We ran r2SCAN on HSE06 geometries on B$_{N}$-N$_{B}$ in h-BN (at the measured lattice, charge +1, spin 1/2, about Cs symmetry, nucleus: B with 3 N at 1.44 to 1.54 Å, 1.54 Å from the atom with the most spin) and found that its ¹¹B quadrupolar coupling constant C$_{Q}$ is 3.22 MHz and its N↑ − N↓ in the atom's Voronoi cell is -0.001 electrons.
We ran RPBE//rev-vdW-DF2 on the reaction SiH3I* → SiH2I* + H* on Si-terminated Mo5Si3(110) (remark: it probably has a faster way to split; no saddle, as the path falls straight to the products) and found that its energy of the highest point on the proposed path relative to the adsorbed reactant is 0.18 eV and its E$_{max}$ of the proposed path vs. gas-phase reactant is -0.37 eV.
We ran r²SCAN on an In atom (bonded to 5 O at 2.04 to 2.30 Å) in amorphous In-Ga oxide (In:Ga = 3:1) (defect-free, quenched sample 6) (remark: such values missed their lab check, which had only other elements; a learned potential made the glass) and found that its ¹¹⁵In NMR quadrupolar coupling parameter C_Q is -183 MHz and its EFG asymmetry parameter η is 0.40.
When the reaction Pb* + F* + H(Me2amd)(g) → Pb(Me2amd)* + HF(g) (Me2amd = N,N'-dimethylacetamidinate) at a top Pb atom (originally bonded to 7 F) on β-PbF$_{2}$ (111) surface (cell area 1.35 nm²) is calculated with rev-vdW-DF2//r2SCAN+rVV10 (remark: not checked against measurements; may include a rearrangement of the surface), the ligand-uptake reaction energy is 1.24 eV.
When the band of the bend of OH bonded to two Hf (the 2nd highest in wavenumber of 4 such; 2 modes per cell) at the reacting site after the step (O)2HfCl2* + H2O → (O)2HfCl(OH)* + HCl (earlier: HfCl4 binds at O-H and loses Cl as HCl, then the grafted group loses Cl as HCl to another O-H) on hydroxylated m-HfO$_{2}$(-111) with 2.3 terminal and 2.3 bridging OH groups per nm² (simulation cell of 1.3 nm²) is calculated with r2SCAN+rVV10 (remark: such values missed their lab check in r2SCAN+rVV10; the product may have lower forms), the min. harmonic freq. in the band is 924 1/cm and the highest harmonic frequency in the band is 929 1/cm.
When the gas-phase reaction Si(CH$_{3}$)$_{3}$(N(CH$_{3}$)$_{2}$) + PH$_{3}$ → CH$_{3}$N(CH$_{3}$)Si(CH$_{3}$)$_{2}$PH$_{2}$ + CH$_{4}$ is calculated with ωB97X-D3(BJ), the activation entropy at 298 K and 1 bar relative to the separated reactants on the singlet surface is -171.7 J/(mol K) and the ZPE(TS) − ΣZPE(isolated reactants) for the singlet path is 4.3 kJ/mol.
We ran r2SCAN+rVV10 on the band of the antisymmetric Si-H stretch of SiH2 bonded to two Si (one mode per cell) at the reacting site after the step Si2H6(g) → Si2H5* + H* (at an adatom and the nearest rest atom (bare Si and bare Si)) on clean Si(111)-2×2 with adatoms (1.5 nm² cell) (remark: not checked against measurements; the product may have lower forms) and found that its IR band intensity per simulation cell (electric field along the surface normal) is 0.8 km/mol.
When H$_{2}$O(ads) → OH(ads) + H(ads) on Ru(0001) with 2.9 nm⁻² of preadsorbed trimethylenemethane (1.02 nm² cell, tmm: trimethylenemethane) is calculated with RPBE//rev-vdW-DF2, the E$_{a}$ from the adsorbed reactant is 1.20 eV, the E$_{a}$,rev (from separately adsorbed products) is 0.90 eV and the energy of the activated complex relative to the reactant in the gas phase is 1.21 eV.